Compound & Symmetry & Case & Method & Remark & Result \\
\hline
Cd3Se2Te & P3m1 & (11-20) surface, 9.0 Å film & DFT-LDA & doubtful: it includes the strain energy of another functional's geometry & surface energy per unit area 0.35 J/m^2 \\
wurtzite AlN & P63mc & neutral Li interstitial, 36-atom cell & GGA-PBE & doubtful & total magnetic moment per cell 0.094 Bohr magnetons; maximum local spin moment 0.002 Bohr magnetons \\